| Compound | Symmetry | Theory | Compression modulus [GPa] |
|---|---|---|---|
| TaNbCo4 | P-3m1 | PBEsol | 257 |